Computed values

According to HSE, interstitial H near the interface of orthorhombic HfO2(100) on amorphous Al2O3 (3.5 Å into the amorphous Al2O3 from interface 1, bonded to 1 O at charge +1, bonded to 2 Al at charge -1) (remark: one site in one model; a metastable level; this method missed its lab check; includes rebonding) has a vertical 0→-1 CTL above the VBM of o-HfO₂ of 5.14 eV, a Franck-Condon relaxation energy in charge state -1 after the vertical transition from 0 of 2.68 eV, a vertical -1→0 CTL above the VBM of o-HfO₂ of 0.44 eV, a Franck-Condon relaxation energy in charge state 0 after the vertical transition from -1 of 2.02 eV and a ΔQ (0/-1) of 5.7 amu^½ Å.